Q: What does rVV10 give for monoclinic CrVCl$_4$I$_2$ (C2/m, #12) (remark: not the ground state; doubtful: the cell and its end members may not have kept one structure)?
A: The energy relative to the composition-weighted average of VCl$_2$I and CrCl$_2$I in their Cmcm forms is 16.88 meV atom⁻¹.